Calculated properties

As2Se3 (C2/m), Bi on As's site, on the 4i site with 3 Se neighbours at a mean 2.47 Å by r²SCAN+rVV10 -> d_min(Bi–Se), q = 0 2.71 Å, off-center distance of the Bi dopant, charge state 0 0.30 Å